First-principles data

Compound & Symmetry & Case & Method & Remark & Result \\
\hline
bare Rh(111) surface & - & C atom (in C4CrO4; bonded to O and Cr, and to Rh of the surface; C-O 1.17 Å, C-Cr 2.02 Å, C-surface Rh 2.03 Å) of reacted Cr(CO)6 (split into C4CrO4 (on Rh) and 2 × CO (on Rh)), coverage 1.01 × 10¹⁴ cm⁻² & RPBE ΔSCF on r2SCAN+rVV10 geometries & its lab check passed, but had no case like this; other products may be lower & C 1s core-level binding energy relative to E$_F$ (calibrated against one experimental peak) 284.97 eV \\
monoclinic HfO$_2$ & No. 14 & point defect Os$_{\mathrm{Hf}}$, Q = +2, S = 1, ~C1 & r2SCAN on HSE06 geometries & - & net unpaired spin on all hafnium atoms combined 0.03 electrons; net unpaired spin on all oxygen atoms combined 0.71 electrons; net unpaired spin on all osmium atoms combined 1.27 electrons \\
β-Si3N4 & P63/m & P on Si's site next to Ti on Si's site, charge 0, spin 1/2, about C1 symmetry, nucleus: Si with 4 N at 1.67 to 1.76 Å, 2.95 Å from the atom with the most spin & DFT-HSE06 & the isotropic part lacks core polarization & A$_{iso}$(²⁹Si) -22.8 MHz; A$_{dip}$(²⁹Si) (A∥ = A$_{iso}$ + 2A_dip) -0.88 MHz \\
zinc-blende Si$_{0.5}$Ge$_{0.5}$ & - & Sb$_{\mathrm{Si}}$-V$_{\mathrm{Si}}$ associate, chemically ordered alloy, total spin moment of 0 μ_B in the +1 charge state and 1 μ_B in the 0 charge state & DFT-r2SCAN & the same atoms are lower as another defect; the spin is unsure; such values missed their lab check & emission FWHM at 0 K for electron capture in charge state +1 0.03 eV \\
Bi/Sc co-doped SrTiO$_3$ perovskite (2 Bi replacing Sr and 2 Sc replacing Ti per 8 f.u.) & - & one quasi-random supercell, σ = 0, SG Cc, pseudocubic setting a ≤ b ≤ c, one domain, 0 K, clamped (constant strain) & DFT-PBEsol & the same calculation in r2SCAN+rVV10 missed its lab check; the cell is polar, so this may be a frozen ferroelectric's response; omits the quantum motion that keeps real SrTiO3 non-polar & lowest principal value of the static dielectric constant κ 34.1; middle eigenvalue of ε$_{static}$ 52.1; ε$_{static}$ (largest eigenvalue) 83.5 \\
Cu-Be compound CuBe & No. 221 & shear plane (112), shear direction [$\bar{1}$$\bar{1}$1], remaining stresses zero & DFT-r2SCAN & - & energy increase ΔE relative to the unsheared crystal at 17.5% shear strain 25.9 meV atom⁻¹; energy increase ΔE relative to the unsheared crystal at 21% shear strain 34.1 meV atom⁻¹ \\
Nb$_2$O$_5$ in non-crystalline form & - & reaction Nb-O + HF → Nb-F + H-O of one molecule with one Nb-O bond, one bond chosen as representative, 1.83 Å long, coordination 5 O at the attacked Nb and 2 Nb at the leaving O, angle at that O 136° & PBE0-D3(BJ) on r2SCAN+rVV10 geometries & the same calculation in r2SCAN+rVV10 missed its lab check on reaction energies; a learned potential made the glass; other bonds change too; the search is unsure in glasses with a metal; the attacked bond doesn't fully break & ΔE$_r$ with respect to the isolated gas molecule and the empty glass host (exothermic if < 0) -0.17 eV \\
AlN(0001) terminated by NH$_2$ on 75 % and NH$_3$ on 25 % of the top-layer Al atoms & - & one impact of a neutral 25 eV Ar atom, along the surface normal, aiming point 0.1 Å from the uppermost Al atom, trajectory missing H 0.6 Å above the top by 0.75 Å and H 0.5 Å above the top by 0.90 Å, 0 K slab, depth d > 0 below the host's highest atom, d < 0 above it & r2SCAN molecular dynamics & the total energy wasn't well conserved; one trajectory, not a mean & lattice kinetic energy of the slab at time 1.2 fs 0.00 eV; lattice kinetic energy of the slab at time 7.1 fs 0.00 eV; lattice kinetic energy of the slab at time 13 fs 0.16 eV; lattice kinetic energy of the slab at time 20.3 fs 4.05 eV; lattice kinetic energy of the slab at time 32.4 fs 13.60 eV; lattice kinetic energy of the slab at time 56.9 fs 9.83 eV \\
H-terminated Si(110) with one H per top-layer Si atom & - & etch step Cl(g) → Cl (on the site's own Si), with the surface's Si-Si parted (the first reaction of Cl• near the Si-Si chain bond of (*Si)(*SiH)2SiCl), 1.25 nm² surface cell & HSE06-D3(BJ)//r2SCAN+rVV10 & not checked against measurements; without the halogen atom's spin-orbit coupling & energy of the product relative to the separated reactants -1.66 eV \\
SnF$_4$(001) & - & reaction SnI2* + F* + HI(g) → SnI3* + HF(g) at a top Sn atom (originally bonded to 6 F), 1.65 nm² surface cell & rev-vdW-DF2//r2SCAN+rVV10 & not checked against measurements; a state may be metastable & ΔE$_{rxn}$ for the ligand-uptake step -0.25 eV \\
gaseous HfCpF2 & - & name: (cyclopentadienyl)difluorohafnium & binary-encounter-Bethe (BEB) theory on G0W0 levels//ωB97X-D3(BJ) & not checked against measurements & electron-impact ionization rate constant (Maxwellian EEDF, T$_e$ = 2 eV) 9.4e-16 m³/s; electron-impact ionization rate constant (Maxwellian EEDF, T$_e$ = 3 eV) 5.2e-15 m³/s; electron-impact ionization rate constant (Maxwellian EEDF, T$_e$ = 5 eV) 2.7e-14 m³/s; electron-impact ionization rate constant (Maxwellian EEDF, T$_e$ = 10 eV) 1.3e-13 m³/s \\
Al-site Ti at the commensurate Al$_3$Sc(111)/TaN(0001) heterointerface, with TaN in the WC structure type and N-terminated & - & areal solute density 1/0.87 nm⁻², commensurate 1:4 surface cells, θ = 0°, ε(TaN) = -1.6%, -1.6% & RPBE & the same calculation in r2SCAN missed its lab check; an idealized interface, with no sites tried inside the TaN; a lower, rearranged form isn't counted; the conductor would break within itself first; the fracture surfaces are metastable & free-surface minus interface segregation energy per solute atom (Rice-Wang, negative = embrittling), with the solute on the Al$_3$Sc fracture surface 1.31 eV \\
initially bare Al(100), after adsorbing 0.8 I per nm² & - & removal of one surface atom as AlI(g), 1.27 nm² cell & rev-vdW-DF2//r2SCAN+rVV10 & not checked against measurements; an upper bound & removal energy of the most easily removed site found, with surface species providing any ligands 2.17 eV \\
CSi & No. 186 & substitutional C on the Si site at the Si-core 90° Shockley partial in the basal plane, 4H polytype, Burgers vector 1/3⟨1-100⟩, line along ⟨11-20⟩, glide plane (0001), core structure: glide set, with the single-period reconstruction, one defect per 12.3 Å of line & HSE06 on r2SCAN geometries & the same calculation in r2SCAN missed its lab check in Si & dislocation binding energy for a Fermi level 0.76 eV above the valence band maximum, positive if attractive 2.21 eV; dislocation binding energy for a Fermi level 2.61 eV above the valence band maximum, positive if attractive 1.27 eV \\
C & Fd-3m & W on C's site, charge -1, 1 unpaired electron, no free-carrier scattering, 1e20 defects/cm³ & HSE06 (partly with r2SCAN force constants) + T-matrix and Boltzmann transport & the same calculation in r2SCAN missed its lab check on dopants that give free carriers; leaves out scattering by the defect's spin or reorientation; rough, as its electronic state depends on the k-points; the force constants are rough & suppression of the phonon thermal conductivity at 300 K 85 %; additional thermal resistivity at 300 K 2.1 m K/kW \\
GaN(0001), with three F for every four top Ga atoms, after replacing 5.7 N per nm² by 3 F each & - & 1.05 nm² cell & r2SCAN+rVV10 & a rebuilt layer, which a real surface needn't reach; from a provisional projection; the polar slab has an unscreened field & ⟨ICOHP⟩ before modification (intact back bonds to F and N, surface Ga receiving 1 added F) -5.64 eV; average ICOHP of intact back bonds to F and N after modification, for surface Ga bonded to 1 added F -6.04 eV \\
amorphous indium gallium zinc oxide with an atomic ratio of In:Ga:Zn = 2:1:2 & - & Ga atom (bonded to 4 O at 1.81 to 1.86 Å), undefected host, quenched structure no. 6 & HSE06 on r2SCAN geometries & such values missed their lab check; a learned potential made the glass & NQCC C_Q for Ga-71 -12.6 MHz \\
alpha-Al$_2$O$_3$ & No. 167 & Si$_{\mathrm{Al}}$-Zn$_{\mathrm{Al}}$ associate, charge +1, spin 1/2, about C1 symmetry, nucleus: O with 4 Al at 1.85 to 1.99 Å, 5.92 Å from the atom with the most spin & r2SCAN on HSE06 geometries & in a test radical the isotropic part was over 25% off the all-electron value & ¹⁷O isotropic hyperfine coupling constant -5.67 MHz; A$_{dip}$(¹⁷O) (A∥ = A$_{iso}$ + 2A_dip) -5.13 MHz \\
clean anatase TiO$_2$(101) & - & Cl atom (bonded to Cl, and to Ti of the surface) of intact adsorbed Cl2, coverage 0.86 × 10¹⁴ cm⁻² & r2SCAN+rVV10 & - & Cl-Cl bond distance 1.99 Å; interatomic distance of the Cl-Ti bond (adsorbate to substrate) 2.84 Å; height above the topmost non-hydrogen atom of the adsorbate-free surface 1.8 Å \\
InSb:B (F-43m, N_B = 4.5×10²⁰ cm⁻³, 3.12% of In sites) & - & neutral dopants in a periodic supercell, lattice constants fixed at the undoped r2SCAN+rVV10 values, without SOC & TASK on r2SCAN geometries & the same calculation in HSE06 missed its lab check & calculated change in E$_g$ with doping (host-like valence edge to host-like conduction edge) -0.179 eV \\
bare W(110) & - & I atom (bonded to 3 W of the surface) of reacted TiI4 (split into I3Ti (on W) and I (on W)), coverage 0.88 per nm² & PBEsol ΔSCF on r2SCAN+rVV10 geometries & not checked against measurements; other products may be lower & core-level I 3d5/2 binding-energy shift (relative to I bonded to Ti in gaseous titanium tetraiodide, after adding the adsorbate-free surface's work function) -0.80 eV \\
wurtzite OZn & No. 186 & Li$_{\mathrm{Zn}}$-V$_{\mathrm{O}}$ associate, charge 0, spin 1/2, about Cs symmetry, nucleus: Zn with 3 O at 1.94 to 1.95 Å, with the most spin, mean of 2 alike & DD-PBE0 on HSE06 geometries & this charge is never the stable one & ⁶⁷Zn quadrupolar coupling constant C$_Q$ 36.9 MHz; Voronoi atomic spin population ρ 0.198 electrons \\
the reaction TiBr4* → TiBr3* + Br* on Si-terminated C54-TiSi2(111) precovered with 17.6 H per nm² & - & 1.36 nm² cell & harmonic transition-state theory on r2SCAN+rVV10//rev-vdW-DF2 & the same calculation in rev-vdW-DF2 missed its lab check on clean surfaces' barriers; the layer has a lower arrangement that the search missed; the surface itself rearranges; the search may have missed a lower arrangement of the layer; may include a further rebuilding of the surface; may be too fast, as any rise to the separated fragments isn't counted & log10 of the probability of reaction per impinging gas molecule at 300 °C, provided the layer does not block it -6.4 \\
amorphous In-Zn oxide (In:Zn = 1:2) & - & Zn atom (neighbours O at 1.97, 1.97 and 1.97 Å; H at 1.73 Å; nearest metal In at 3.00 Å; 1.73 Å from the defect) at an O vacancy with two H 4.3 Å away (charge 0; as two H on metals; the missing O was bonded to 4 In; the metals nearest to the vacant site are In at 2.2 Å, In at 2.7 Å, In at 2.7 Å, In at 2.9 Å and Zn at 3.0 Å) & HSE06 on r2SCAN geometries & such values missed their lab check; a learned potential made the glass; includes a lasting rearrangement of the glass & ⁶⁷Zn quadrupolar coupling constant C_Q 16.8 MHz; asymmetry η$_Q$ of the quadrupole coupling tensor 0.65 \\